Computed values

r²SCAN predicts that FePd₃Au intermetallic (C2/c) has a size of the spin moment per iron atom with spin-orbit interaction included of 3.52 μ_B, a size of the spin moment per palladium atom with spin-orbit interaction included of 0.21 μ_B and a total spin mag. moment incl. SO coupling of 4.07 μB per formula unit. r²SCAN gives UIrSi (uranium iridium silicide) (Pnma) an unscreened plasma frequency of 0.96 eV, a Fermi velocity v_F (rms) of 1.22 ×10⁵ m/s, an interconnect figure of merit ρλ of 69.9 ×10⁻¹⁶ Ω m², a minimum plasma frequency of 0.74 eV, a ħω_p (max) of 1.14 eV and a ρλ product along the best axis of 46.3 ×10⁻¹⁶ Ω m². r²SCAN predicts that CeGa intermetallic (Cmcm) has a single-crystal elastic constant C11 of 79.9 GPa, a single-crystal elastic constant C12 of 32.3 GPa, a single-crystal elastic constant C13 of 22.1 GPa, a single-crystal elastic constant C22 of 85.7 GPa, a single-crystal elastic constant C23 of 22.7 GPa and a single-crystal elastic constant C33 of 94.8 GPa. r2SCAN+rVV10 predicts that TlNdSe₂ (thallium neodymium selenide) (R3̄m) has a m_e* of 0.71 m_e. r²SCAN predicts that Y₅IrAg₄ intermetallic (P4/mmm) has an interband ε_2 at 0.5 eV of 70, an interband ε_2 at 0.75 eV of 38, an interband ε_2 at 1 eV of 18, an interband ε_2 at 1.25 eV of 9.1, an interband ε_2 at 1.5 eV of 5.9 and an interband ε_2 at 2 eV of 6.7. r2SCAN+rVV10 predicts that BaCuAs (I41md) has an EFG V_zz (Ba) of -7.89 ×10²¹ V/m², an EFG asymmetry parameter η at the Ba site of 0.37, a modulus of the barium nuclear quadrupole coupling e²Qq/h of 45.0 MHz, a highest ν_NQR(Ba) of 23.0 MHz, an EFG V_zz (Cu) of 11.4 ×10²¹ V/m² and an EFG asymmetry parameter η at the Cu site of 0.06. r²SCAN gives C8H12Cl3N5Os (C2/c) a r²SCAN bandgap excluding SOC of 2.17 eV. r²SCAN predicts that ZrPt₂Cu intermetallic (P4/mmm) has an interband ε_2 at 3 eV of 15 and an interband ε_2 at 5 eV of 11.